compound  symmetry  system  method  remark  result
α-quartz SiO2(10-10) with 7.6 vicinal silanols per nm²  -  etch step (*O)2Si(OH)2 + H2O(g) → (*O)Si(OH)3 + *OH (H2O breaking the Si-O back bond, with a neighbouring group of the surface as the proton's relay; once the site has reacted with 1 H2O), 1.31 nm² cell  RPBE//r2SCAN+rVV10  not checked against measurements  adsorption energy before reaction (negative if bound) -0.32 eV; reaction energy (from the separated reactants to the product) 0.32 eV; reaction energy (from the separated reactants to the product, at the best site found) 0.07 eV
V_O near the HfO2/Si(001) interface  -  6.5 Å into the amorphous HfO2 from interface 1, the upper (001) face of Si against HfO2, total charge 0, reaction: the O vacancy + H2 → 2 H on its cations  hybrid DFT (HSE06)  one path at one site in one model; the H2 is bound to the site; not checked against measurements  energy of the final state relative to the neutral site alone and H2 in the gas -1.24 eV
a regular O atom near the interface of nitrided SiO2 on the polar faces of 4H-SiC  -  1.5 Å into the amorphous SiO2 from interface 2, the C face, (000-1), of 4H-SiC against nitrided SiO2, total charge +1, reaction: H in a bond of the channel → H on the interface's O  HISS  one path at one site in one model; not checked against measurements  forward barrier 0.62 eV; reverse barrier 1.74 eV; reaction energy (final less initial state) -1.12 eV
amorphous InGaZnO4 with a surface OH density of 6.9 nm⁻²  -  C atom (in C2H5Ga; bonded to 3 H and C) of the adsorbed product of the step O-H* + O-GaEt2* → (O)2GaEt* + C2H6 (earlier: GaEt3 binds at O-H and loses Et as C2H6), at a coverage of 0.86/nm²  r2SCAN ΔSCF on r2SCAN+rVV10 geometries  its lab check passed, but had no case like this; one small patch, and a learned potential made the glass; the surface is metastable, as it has a lower form; the product may have lower forms  core-level C 1s binding energy (from the vacuum level of the adsorbate-free surface, calibrated to one measured line) 289.31 eV
antipolar orthorhombic (Pbca) ZrO2 with V on 3.12% of the cation sites and N on 1.56% of the anion sites  -  stress-free, one quasi-random Zr31VO63N cell  r2SCAN+rVV10  not checked against measurements  energy relative to the polar Pca21 phase -8.2 meV per formula unit
silicon carbide  #186  substitutional Mg on the Si site at the Si-core 90° Shockley partial in the basal plane, 4H polytype, Burgers vector 1/3⟨1-100⟩, line along ⟨11-20⟩, glide plane (0001), core structure: glide set, with the single-period reconstruction, one defect per 12.3 Å of line  DFT (r2SCAN)  -  distance from Mg to its nearest atom (at the core, charge 0) 2.01 Å; Löwdin charge of Mg (at the core, charge 0) 1.57 e; distance of its best site from the core's centre (charge 0) 1.2 Å; excess Voronoi volume of its best site in the clean core (charge 0) 10.5 %
(0001) surface of α-Al2O3, hydroxylated with 15.3 bridging OH per nm²  -  reaction O-AlMeCl* + N2O → O-AlCl(OMe)* + N2 (oxidant's insertion; following O-H* + AlMe2Cl → O-AlMeCl* + CH4; the grafted Al is bonded to one O and two OH of the surface), in-plane supercell area of 1.37 nm²  HSE06-D3(BJ)//r2SCAN+rVV10  -  calculated gap of the thin slab with its surface states (before the step) 5.56 eV; highest occupied level of the slab (before the step, relative to vacuum) -6.87 eV; lowest unoccupied level of the slab (before the step, relative to vacuum) -1.31 eV; calculated gap of the thin slab with its surface states (at the transition state) 3.10 eV; calculated gap of the thin slab with its surface states (after the step, with any gaseous product gone) 5.96 eV; highest occupied level of the slab (after the step, with any gaseous product gone, relative to vacuum) -7.12 eV
oxygen-vacancy–nitrogen complex near the interface of an amorphous Al2O3 film on amorphous InGaZnO4  -  2.5 Å into the a-InGaZnO4 from interface 2  DFT (r2SCAN)  one site in one model; the glass itself may hold the carrier; the defect moves or rebonds away from this site; an unsure charge correction; the same calculation in HSE06 missed its lab check  transition level above valence band of amorphous InGaZnO4 (+5/+4) 0.49 eV
SiH2Cl2(ads) → SiHCl2(ads) + H(ads) on Me-amd-precovered (1.9 nm⁻²) Ni/Si-terminated NiSi(111)  -  1.54 nm² cell, Me-amd: N,N'-dimethylacetamidinate  optB88-vdW//rev-vdW-DF2  the same calculation in rev-vdW-DF2 missed its lab check on clean surfaces' barriers; an adsorbed state may be short-lived; the barrier may be too high, as the path starts above the reactants' lowest state; the layer rearranges into a higher form than its reference, and a lower one may exist; the search may have missed a lower arrangement of the layer; the saddle is mainly another motion than the bond's breaking  activation barrier from the adsorbed reactant 0.54 eV
diamond cubic Si  Fd-3m  Al on Si's site next to interstitial Li, charge 0, C3v symmetry  RPBE at r2SCAN's lattice  -  bond length Li-Al (at the defect, 64-site cell, one k-point) 2.446 Å; mean distance from Al to 4 Si neighbours (for the defect's Al, 64-site cell, one k-point) 2.433 Å
CaF2  Fm-3m  In on Ca's site next to a vacancy of Ca, in the lowest form on its migration path  DFT (r2SCAN)  not checked against measurements  lowest principal value of the elastic dipole (positive if it expands the crystal) (charge -1, Fermi level at the valence band top) 1.7 eV; middle principal value of the elastic dipole (positive if it expands the crystal) (charge -1, Fermi level at the valence band top) 3.3 eV; highest principal value of the elastic dipole (positive if it expands the crystal) (charge -1, Fermi level at the valence band top) 3.3 eV
gallium nitride  -  F_i–Be_Ga complex, lowest formation energy configuration for each q  hybrid DFT (HSE06)  not checked against measurements  change in formation energy at a hydrostatic volume change of -1.5% (charge -1, Fermi level at the valence band top) 83 meV; change in formation energy at a hydrostatic volume change of +1.5% (charge -1, Fermi level at the valence band top) -85 meV; change in formation energy at -2% biaxial strain in the (001) plane (charge -1, Fermi level at the valence band top) -292 meV; change in formation energy at -1% strain under uniaxial stress along [100] in the most favourable orientation (charge -1, Fermi level at the valence band top) -88 meV; change in formation energy at +1% strain under uniaxial stress along [100] in the most favourable orientation (charge -1, Fermi level at the valence band top) -9 meV